Computed values

Formula	Space group	System	Functional	Result
Ta2Mo2O11	R-3m	external pressure of 4 GPa	HSE03	computed minimum direct band gap 3.875 eV
ordered CdTe0.25S0.75	P-43m	uniaxial [111] strain of +2.4%	r2SCAN	conduction-band effective mass 0.13 mₑ